Calculated properties

| Crystal | Space group | System | Method | Remark | Result | expt. |
|---|---|---|---|---|---|---|
| V2Mo7 | P-3m1 | neutral N at an interstitial site (N_i), Mo-rich limit, 36-atom supercell | GGA-PBEsol | doubtful | formation energy E_f -0.48 eV | - |
| Ca2IrInN | P4/mmm | Mn replacing Ir (Mn_Ir), 1 out of 6 | r²SCAN | - | a 5.110 angstrom; unit-cell edge length c 3.805 angstrom; mean dopant-site bond length (CN = 2) 1.865 angstrom; relative change in volume per atom -0.191 % | - |
| ordered Ga0.25Al0.75As | Pmm2 | - | HSE | - | calculated widest gap in the density of states around E_F 2.086 eV; calculated energy of the lowest unoccupied state relative to the highest occupied state 2.086 eV | Ga0.25Al0.75As (alloy, F-43m): band gap = 2.0 eV (300 K, indirect, Schottky barrier photoresponse) |
| Zn2CdBeS2Te2 | Pm | - | PBE0 | doubtful: it includes the strain energy of another functional's geometry | alloy formation enthalpy from the Pm parent compounds Cd3BeS2Te2 and Zn3BeS2Te2 -2.028 meV atom⁻¹ | - |